DFT results

At the DFT (r2SCAN) level, Tl2SnPbSe3 (Cm) shows a V/N of 31 Å³/atom.